DFT results

* Lu2Ni2In [Cmmm], with the a axis shorter than b: RPBE + Boltzmann transport (remark: the same calculation in r2SCAN missed its lab check) λa at 295 K, electron mean free path from (ρλ)_a/ρph,a 9.05 nm, λb at 295 K, electron mean free path from (ρλ)_b/ρph,b 8.46 nm, EMFP at 295 K, ∥ c (ρλ product / phonon-limited resistivity) 8.91 nm, electron mean free path along [100], weighted by contribution to the current, at 295 K 9.90 nm, current-weighted average electronic mean free path in the b direction at 295 K 8.98 nm, current-weighted electron MFP along c at 295 K 9.68 nm
* α-WB [I41/amd]: r²SCAN + spin-orbit coupling + Boltzmann transport (remark: the same calculation in r2SCAN missed its lab check) λa at 295 K, electron mean free path from (ρλ)_a/ρph,a 6.63 nm, EMFP at 295 K, ∥ c (ρλ product / phonon-limited resistivity) 7.15 nm, electron mean free path along [100], weighted by contribution to the current, at 295 K 7.34 nm, current-weighted electron MFP along c at 295 K 7.65 nm
* Ca2Pt2Cd [Immm]: PBEsol + Boltzmann transport (remark: the same calculation in r2SCAN missed its lab check) λa at 295 K, electron mean free path from (ρλ)_a/ρph,a 13.0 nm, λb at 295 K, electron mean free path from (ρλ)_b/ρph,b 13.1 nm, EMFP at 295 K, ∥ c (ρλ product / phonon-limited resistivity) 15.4 nm, electron mean free path along [100], weighted by contribution to the current, at 295 K 14.1 nm, current-weighted average electronic mean free path in the b direction at 295 K 14.0 nm, current-weighted electron MFP along c at 295 K 16.7 nm